First-principles data

[optB88-vdW] Hf2ZrVZn2Ga2 (C222) (remark: doubtful: it includes the strain energy of another functional's geometry): energy of mixing from HfZrZnGa and HfVZnGa in the I-4m2 structure = 24.98 meV/atom